Simulation summary

With PET-MAD-S 1.6 (machine-learned potential), we obtain for L12 Rh3Zr (+1.2% biaxial strain in the (111) plane) (remark: without LO-TO splitting) a highest-frequency Γ mode without LO–TO splitting of 203 cm⁻¹.